compound	space group	system	experimental value	method	remark	result
CoCuIr4O8	F-43m	-	-	PBEsol	-	density 10.71 g/cm³; mean distance to the nearest neighbour 2.026 Å; lattice constant a 8.582 Å; mean distance from the Ir site to its 6 nearest neighbours 2.055 Å
diamond-cubic Ge	Fd-3m, cubic	-	shear modulus = 56.4 GPa (isotropic-solid value), Young's modulus = 131.6 GPa (isotropic aggregate from single-crystal data), Poisson's ratio = 0.278 (diamond cubic, 125 to 375 K), Knoop hardness = 7.85 GPa (diamond, 298 K), longitudinal speed of sound = 5400 m/s (low frequency)	CHGNet 0.3.0 (machine-learned potential)	-	shear modulus (Hill average) 4.32 GPa; Young's modulus (Hill average) 12.61 GPa; energy relative to the P63/mmc structure 0.39 meV/atom; Poisson's ratio (Hill average) 0.461; Vickers hardness (empirical estimate) 0.652 GPa; longitudinal speed of sound in a polycrystal 3.429 km/s
B20 CoSi	-	-3% uniaxial strain parallel to [110]	-	PBEsol	doubtful	uniaxial stress, positive in tension -10.75 GPa
BaNa2S2	P-3m1	-	-	LDA	-	elastic constant C13 30.03 GPa; elastic constant C33 65.35 GPa; elastic constant C44 27.30 GPa; Poisson's ratio (Hill average) 0.268; longitudinal speed of sound in a polycrystal 4.791 km/s; transverse speed of sound in a polycrystal 2.699 km/s
NiCo<sub>2</sub>Si<sub>6</sub>	P-3m1, trigonal	-	-	PBEsol	-	volume 12.7 Å³ per atom
Si<sub>3</sub>C	P-4m2, tetragonal	-	-	PBE	-	density of states within about 0.2 eV of the Fermi level 0.112 states/eV per atom
ordered Ge<sub>0.25</sub>Si<sub>0.75</sub>O<sub>2</sub>	C2/m, monoclinic	(100) biaxial strain, ε = +0.75%	-	LDA	-	calculated smallest direct gap 3.541 eV
SiIn	P6<sub>3</sub>mc, hexagonal	-	-	r2SCAN	-	density of states within about 0.2 eV of the Fermi level 0.488 states/eV per atom; mean Fermi velocity 7.654 10⁵ m/s